Simulation summary

Calculations on the junction between SrZrO3 and BaSnO3, pseudomorphic on SrZrO3(001) with a dielectric-dependent hybrid with spin–orbit coupling (remark: this method failed a lab check: barrier for electrons) yield an electron barrier from the first layer into the second of -2.81 eV.

Calculations on RbGeI3(110) [Pm-3m] covered by NbP(101) [I41md] with r2SCAN+rVV10 (remark: this method failed a lab check: work of separation) yield a work of separation of 0.841 J/m².